Computed values

Formula, Case, Theory, Result
PtHF₅···SiHCl₂F product complex formed by gas-phase ligand exchange between PtF₆ and SiH₂Cl₂, triplet spin state, ωB97X-D3(BJ), Si-F distance (bond that the reaction forms) 1.61 Å; Si-F Mayer bond order (bond that the reaction forms) 1.01
exchange reaction PtF₆(g) + SiH₂Cl₂(g) → PtHF₅(g) + SiHCl₂F(g), -, ωB97X-D3(BJ), Si-F distance (new bond in the second product) 1.59 Å; Si-F Mayer bond order (new bond in the second product) 1.15; Hirshfeld charge on the Si in the second product 0.43 e
intermediate in the aqueous cleavage of the Si-F bond of Si(OH)3-F by OH⁻, "4 further explicit waters, etchant at 1 mol/L, associative path; at this point: adduct", B3LYP-D4/C-PCM, Si-F distance (bond to the leaving group) 1.767 Å
exchange reaction SiF₄(g) + SiH₂I₂(g) → SiF₃I(g) + SiH₂FI(g), -, ωB97X-D3(BJ), Si-F distance (reacting bond in the first reactant) 1.57 Å; Si-F Mayer bond order (reacting bond in the first reactant) 1.20; Hirshfeld charge on the Si in the first reactant 0.69 e; Si-I distance (reacting bond in the second reactant) 2.41 Å; Si-I Mayer bond order (reacting bond in the second reactant) 1.18; Hirshfeld charge on the Si in the second reactant 0.24 e
the transition state of the gas-phase ligand exchange SiF4 + SiCl4 → SiClF3 + SiCl3F, singlet path, ωB97X-D3(BJ), Si-F distance (forming bond) 1.82 Å; Si-F Mayer bond order (forming bond) 0.66